Compound & Space group & Case & Functional & Remark & Result \\
\hline
Fe2Mo & P63/mmc & - & LAK & - & electronic DOS in a window of about ±0.4 eV centered on the Fermi energy 0.623 states/eV per atom; spin polarization P close to the Fermi level -1.45 %; maximum local spin moment 2.728 Bohr magnetons \\
In4SbAs3 & P-43m & - & DFT-PBEsol & - & calculated Vickers hardness (empirical relation) 3.637 GPa; longitudinal wave velocity of the polycrystalline aggregate 3.866 km s⁻¹; polycrystalline shear wave velocity 2.071 km s⁻¹; elastic Debye temperature θ_D 222.2 K \\
O4 Ta1 Ti1 & Cmc2_1 & at 5 GPa & DFT-PBE & - & electronic DOS in a window of about ±0.4 eV centered on the Fermi energy 0.379 states/eV per atom; spin polarization P close to the Fermi level 65.88 %; maximum local spin moment 0.735 Bohr magnetons \\
Cl3 Sn1 & P-31m & - & DFT (LDA) & - & DOS at the Fermi level 0.861 states/eV per atom \\
orthorhombic SrNbO3 & - & +2.4% shear strain between [010] and [100] & DFT-PBE & - & avg. NN distance r_NN 2.165 Å; minimum distance from Sr to its nearest neighbors 2.681 Å; distance from Sr to its farthest first-shell neighbor 3.157 Å \\
Mo1 Nb1 S8 Ta2 & P-6m2 & - & MS2 & doubtful & electronic DOS in a window of about ±0.4 eV centered on the Fermi energy 0.480 states/eV per atom \\
rock-salt zirconium nitride & Fm-3m & +3% uniaxial strain along [111] & DFT-PBE & without LO-TO splitting & top zone-centre optical mode 465 cm⁻¹ \\
InAl5Sb6 & P3m1 & - & DFT-PBEsol & - & volume 30.2 Å³/atom \\